Computed values

two-atom system of uncharged Mo and Pt in free space, lowest-lying state found, classical elastic scattering, repulsive part of the interaction, vs. relative kinetic energy
functional: scalar-relativistic MP2
remark: not checked against measurements; far from CCSD(T), as second order isn't enough
σm at 100 eV: 4.92 Å²
σm at 300 eV: 3.34 Å²
σm at 1000 eV: 1.99 Å²
σm at 3000 eV: 1.12 Å²

two-atom system of uncharged Te and Ir in free space, lowest-lying state found, classical elastic scattering, repulsive part of the interaction, vs. relative kinetic energy
functional: scalar-relativistic PBE0
remark: not checked against measurements
σm at 100 eV: 5.67 Å²
σm at 300 eV: 3.78 Å²
σm at 1000 eV: 2.19 Å²
σm at 3000 eV: 1.23 Å²

an isolated pair of neutral O and As atoms, lowest electronic state found, classical scattering by the repulsive part of the potential, by centre-of-mass energy
functional: scalar-relativistic CCSD(T)
remark: not checked against measurements
σm at 100 eV: 2.47 Å²
σm at 300 eV: 1.46 Å²
σm at 1000 eV: 0.680 Å²
σm at 3000 eV: 0.305 Å²

two-atom system of uncharged P and Ar in free space, lowest-lying state found, classical elastic scattering, repulsive part of the interaction, vs. relative kinetic energy
functional: scalar-relativistic Hartree-Fock
remark: not checked against measurements
σm at 100 eV: 3.44 Å²
σm at 300 eV: 1.88 Å²
σm at 1000 eV: 0.801 Å²
σm at 3000 eV: 0.341 Å²

two-atom system of uncharged He and Rb in free space, lowest-lying state found, classical elastic scattering, repulsive part of the interaction, vs. relative kinetic energy
functional: scalar-relativistic CCSD(T)
remark: not checked against measurements
σm at 100 eV: 1.69 Å²
σm at 300 eV: 0.793 Å²
σm at 1000 eV: 0.288 Å²
σm at 3000 eV: 0.0998 Å²

two-atom system of uncharged Li and Ta in free space, lowest-lying state found, classical elastic scattering, repulsive part of the interaction, vs. relative kinetic energy
functional: scalar-relativistic CCSD(T)
remark: not checked against measurements
σm at 100 eV: 2.10 Å²
σm at 300 eV: 1.13 Å²
σm at 1000 eV: 0.510 Å²
σm at 3000 eV: 0.216 Å²

two-atom system of uncharged H and Li in free space, lowest-lying state found, classical elastic scattering, repulsive part of the interaction, vs. relative kinetic energy
functional: scalar-relativistic MP2
remark: not checked against measurements; less sure, as one determinant describes the pair poorly
σm at 100 eV: 0.216 Å²
σm at 300 eV: 0.0571 Å²

an isolated pair of neutral Ge and Br atoms, lowest electronic state found, classical scattering by the repulsive part of the potential, by centre-of-mass energy
functional: scalar-relativistic Hartree-Fock
remark: not checked against measurements
σm at 100 eV: 4.15 Å²
σm at 300 eV: 2.51 Å²
σm at 1000 eV: 1.39 Å²
σm at 3000 eV: 0.724 Å²

two-atom system of uncharged S and Pd in free space, lowest-lying state found, classical elastic scattering, repulsive part of the interaction, vs. relative kinetic energy
functional: scalar-relativistic LDA
remark: not checked against measurements
σm at 100 eV: 3.61 Å²
σm at 300 eV: 2.31 Å²
σm at 1000 eV: 1.22 Å²
σm at 3000 eV: 0.594 Å²

an isolated pair of neutral F and Au atoms, lowest electronic state found, classical scattering by the repulsive part of the potential, by centre-of-mass energy
functional: scalar-relativistic ωB97M-V
remark: not checked against measurements
σm at 100 eV: 3.21 Å²
σm at 300 eV: 1.98 Å²
σm at 1000 eV: 1.04 Å²
σm at 3000 eV: 0.511 Å²

two-atom system of uncharged I and Ir in free space, lowest-lying state found, classical elastic scattering, repulsive part of the interaction, vs. relative kinetic energy
functional: scalar-relativistic CCSD(T)
remark: not checked against measurements
σm at 100 eV: 5.76 Å²
σm at 300 eV: 3.84 Å²
σm at 1000 eV: 2.22 Å²
σm at 3000 eV: 1.25 Å²

two-atom system of uncharged Pd and Re in free space, lowest-lying state found, classical elastic scattering, repulsive part of the interaction, vs. relative kinetic energy
functional: scalar-relativistic MP2
remark: not checked against measurements; less sure, as one determinant describes the pair poorly
σm at 100 eV: 4.95 Å²

two-atom system of uncharged N and Ni in free space, lowest-lying state found, classical elastic scattering, repulsive part of the interaction, vs. relative kinetic energy
functional: scalar-relativistic LDA
remark: not checked against measurements
σm at 100 eV: 1.86 Å²
σm at 300 eV: 1.10 Å²
σm at 1000 eV: 0.555 Å²
σm at 3000 eV: 0.236 Å²

two-atom system of uncharged C and S in free space, lowest-lying state found, classical elastic scattering, repulsive part of the interaction, vs. relative kinetic energy
functional: scalar-relativistic LDA
remark: not checked against measurements
σm at 100 eV: 1.93 Å²
σm at 300 eV: 0.992 Å²
σm at 1000 eV: 0.404 Å²

two-atom system of uncharged Mo and Ag in free space, lowest-lying state found, classical elastic scattering, repulsive part of the interaction, vs. relative kinetic energy
functional: scalar-relativistic r2SCAN
remark: not checked against measurements
σm at 100 eV: 4.87 Å²
σm at 300 eV: 3.12 Å²
σm at 1000 eV: 1.81 Å²
σm at 3000 eV: 0.982 Å²

an isolated pair of neutral P and Re atoms, lowest electronic state found, classical scattering by the repulsive part of the potential, by centre-of-mass energy
functional: scalar-relativistic ωB97M-V
remark: not checked against measurements
σm at 100 eV: 3.98 Å²
σm at 300 eV: 2.48 Å²
σm at 1000 eV: 1.31 Å²
σm at 3000 eV: 0.667 Å²